Computed values

crystal	space group	method	shear modulus of elasticity [GPa]	E-modulus [GPa]	transverse contraction ratio	density [g/cc]	bulk modulus B [GPa]	universal elastic anisotropy (AU)
hexagonal La₇Rh₃	P6₃mc, no. 186	r²SCAN	12.5	34.2	0.37	7.24	45.4	0.30
Ba2Lu2O5	Ima2	r²SCAN	47.4	122	0.29	7.31	97.8	0.07
tetragonal Hf₃Ge₂	P4/mbm, no. 127	r²SCAN	93.0	229	0.23	12.1	143	0.19
tetragonal Sc₂CoRu	P4/mmm, no. 123	r²SCAN	60.9	156	0.28	6.49	119	0.29
monoclinic Ag₂Sn₃Se₈	C2/m, no. 12	r2SCAN+rVV10	15.1	41.1	0.36	6.00	46.5	3.4
orthorhombic UVB₄	Pbam, no. 55	r²SCAN	211	483	0.14	9.15	224	0.47
orthorhombic MnRhGe	Ima2, no. 46	r²SCAN	63.1	167	0.32	8.68	154	0.23
ZrNbSi	Pnma	r²SCAN	92.8	233	0.26	6.50	159	0.30
tetragonal Sr₂PtO₄	I4₁/acd, no. 142	r²SCAN	29.2	81.8	0.40	7.34	136	13
monoclinic Ni₃Pt₂Ga₂	C2/m, no. 12	r²SCAN	55.8	153	0.37	12.9	190	1.1
Ca2Pt4InSi3	P-4m2	r²SCAN	30.7	85.3	0.39	9.53	125	1.5
RbAgAu2S2	C2/m	r2SCAN+rVV10	9.0	23.5	0.31	6.84	18.2	2.3
orthorhombic BaPt₂Sn	Pmmn, no. 59	r²SCAN	21.4	57.8	0.35	10.3	62.0	1.3
orthorhombic La₅NiGe₂	Pbam, no. 55	r²SCAN	25.5	66.0	0.29	6.46	51.8	0.47
Ti6FeZn	I4/mmm	r²SCAN	47.7	124	0.30	5.36	99.3	3.0
monoclinic C₆H₄Br₂	P2₁/c, no. 14	r2SCAN+rVV10	5.3	13.6	0.30	2.47	10.8	0.74
rhombohedral La₂Al₂Se	R-3m, no. 166	r2SCAN+rVV10	46.1	113	0.22	5.11	65.9	0.72
monoclinic Ba₂CrO₄	P2₁/c, no. 14	r2SCAN+U	29.4	76.7	0.31	5.44	61.9	1.2
orthorhombic ZnScInO₄	Imma, no. 74	r²SCAN	69.1	181	0.31	5.58	160	0.22
Pt3CuB	C2/m	r²SCAN	59.1	162	0.37	15.8	202	1.0
DyReB4	Pbam	r²SCAN	206	481	0.17	10.5	242	0.02
rhombohedral Ca₂IrZn₃	R-3m, no. 166	r²SCAN	36.9	96.5	0.31	7.05	83.2	0.68
orthorhombic (HNO₃)(XeF₂)	Pnma, no. 62	r2SCAN+rVV10	7.2	18.7	0.30	3.46	15.6	5.0
Na3GaAs2	Ibam	r2SCAN+rVV10	10.5	26.8	0.28	3.37	14.5	5.9